LiOH [P4/nmm, no. 129], at a (001) biaxial strain of -1%; HSE06; computed width of the largest electronic gap close to EF: 6.242 eV; computed gap between the highest occupied and lowest unoccupied levels: 6.242 eV
Ba2PbTiO6 [Fm-3m], neutral O vacancy, 30-atom cell; vdW-DF-cx (remark: doubtful); computed width of the largest electronic gap close to EF: 0.767 eV
Cd2SSe [P3m1, no. 156]; HSE06; computed width of the largest electronic gap close to EF: 1.847 eV; computed gap between the highest occupied and lowest unoccupied levels: 1.847 eV
Mg3Al2N4 [C2/c, no. 15], neutral aluminum monovacancy, simulation box of 36 atoms; LDA; computed width of the largest electronic gap close to EF: 2.630 eV; computed gap between the highest occupied and lowest unoccupied levels: 0.000 eV
hexacelsian (BaAl2Si2O8) [P-3, no. 147]; PBE+D3(BJ); computed width of the largest electronic gap close to EF: 5.075 eV; computed gap between the highest occupied and lowest unoccupied levels: 5.075 eV
pyrochlore La2Ti2O7, antimony replacing titanium, 1 in every 8 substituted; AM05 (remark: doubtful: the moment doesn't fit the electron count, so bands are partly filled on this k-mesh); computed width of the largest electronic gap close to EF: 2.607 eV; computed gap between the highest occupied and lowest unoccupied levels: 0.000 eV; vs measured: undoped La2Ti2O7 (monoclinic perovskite, P21): band gap 3.8 eV
MoSeTe [P-3m1, no. 164]; HSE06; computed width of the largest electronic gap close to EF: 0.903 eV; computed gap between the highest occupied and lowest unoccupied levels: 0.903 eV
HfZrS4 [P-3m1, no. 164], neutral hafnium interstitial, simulation box of 24 atoms; LDA; computed width of the largest electronic gap close to EF: 0.207 eV; computed gap between the highest occupied and lowest unoccupied levels: 0.000 eV